DFT results

## monoclinic RbTa(PO4)2 (C2/m)
r²SCAN+rVV10 results
static permittivity: 8.7

## cubic KBaSb (F-43m)
r2SCAN meta-GGA results
static permittivity: 9.0

## monoclinic Be(N3)Br (P2_1/c)
r2SCAN meta-GGA results
static permittivity: 4.8

## SnGe2Te3 (P3m1)
r²SCAN+rVV10 results
static permittivity: 121.6

## cubic cesium perchlorate
r2SCAN meta-GGA results
static permittivity: 4.6

## tetragonal AcNbO4 (I4_1/a)
r2SCAN meta-GGA results
static permittivity: 14.4

## CsAlS2 (C2/c)
r²SCAN+rVV10 results
static permittivity: 6.5

## NaCa4(BO3)3 (Pm)
r2SCAN meta-GGA results
static permittivity: 13.3